Calculated properties

Q: What does TM give for tetragonal CoNiAgAl3 (P4mm) (remark: doubtful: it includes the strain energy of another functional's geometry)?
A: The ΔE relative to the I4/mmm ordered structure (100% unlike pairs) is -23.09 meV/atom.